DFT results

Rh1 Sn2 (I4/mcm, tetragonal), Ge_Sn, 1 out of 16
functional: N12
DOS within ~0.4 eV of EF: 0.407 states/eV per atom

UPdIn (P-62m), (10-10) surface, 12.4 Å film
functional: PBEsol
DOS within ~0.2 eV of EF: 2.314 states/eV per atom
spin polarization near the Fermi level: 71.94 %
maximum site-projected spin moment: 2.360 μB

Cu1 Ni8 (I4/mmm, tetragonal), neutral V_Ni (next to 1 Cu and 11 Ni), 27-atom simulation cell
functional: r²SCAN+rVV10
DOS within ~0.4 eV of EF: 1.112 states/eV per atom
spin polarization near the Fermi level: -72.96 %
total spin moment ms of the cell: 16.86 μB
maximum site-projected spin moment: 0.821 μB

InGa3P2Sb2 (P-4m2), B substituting for Ga (next to 4 Sb), 1 in 12
functional: PBE0-1/3
theoretical largest eigenvalue gap in the neighborhood of the Fermi level: 1.963 eV
theoretical gap between the highest occupied and lowest unoccupied levels: 1.963 eV

Sn1 Te3 (110) (P4/nmm, tetragonal), thickness t = 9.3 Å
functional: HSE06
DOS within ~0.2 eV of EF: 0.271 states/eV per atom

Ba2 Bi1 Fe1 O6 (110) (Fm-3m, cubic), thickness t = 8.7 Å
functional: MACE-MPA-0 (machine-learned potential)
remark: not the ground state
γ_surf: 1.22 J m⁻²

Ga3 Ni1 Si2 Y3 (10-10) (P-62m, hexagonal), thickness t = 11.8 Å
functional: r²SCAN+rVV10
theoretical energy gap: 0.00 eV

Ag1 Rh1 Ti4 (110) (P4/mmm, tetragonal), thickness t = 4.2 Å
functional: HISS
electron work function: 4.02 eV

gadolinium oxyorthosilicate (P21/c, monoclinic)
functional: HSE06
theoretical largest eigenvalue gap in the neighborhood of the Fermi level: 6.370 eV
theoretical gap between the highest occupied and lowest unoccupied levels: 6.370 eV
maximum site-projected spin moment: 6.943 μB
lab value: band gap 5.95 eV (monoclinic, single crystal)

Al3 Ni1 Ti2 (10-10) (P63/mmc, hexagonal), thickness t = 4.4 Å
functional: HSE06
remark: doubtful
electron work function: 4.31 eV

Ba1 Ir2 (P4332, cubic)
functional: r²SCAN-L
remark: doubtful: it includes the strain energy of another functional's geometry
formation energy per atom: -0.39 eV atom⁻¹

La4 N2 O3 (C2/m, monoclinic)
functional: r²SCAN
atomic volume: 19.4 Å³ per atom

Ga4 Ni1 Pd3 (R3, rhombohedral), Zn_Ga (next to 6 Ga, 1 Ni and 6 Pd), 12.5% Zn doping
functional: PBEsol
DOS within ~0.4 eV of EF: 0.393 states/eV per atom

Ag3 Pt13 (P-6m2, hexagonal)
functional: BLYP
DOS within ~0.4 eV of EF: 1.097 states/eV per atom

Bi1 Ca2 La1 O6 (11-20) (R-3, rhombohedral), thickness t = 9.0 Å
functional: HSE06
E_vac − E_VBM: 6.42 eV

Ag2HgSI2 (Cmc21)
functional: mBJ
electron effective mass: 0.38 m0